Q: What does r2SCAN+U give for CrO3Si [No. 69]?
A: The magnetization M is 0.00 μB per atom.

Q: What does r2SCAN+rVV10 give for NiHfS3 [C2/m]?
A: The mean atomic volume is 20.1 Å3/atom.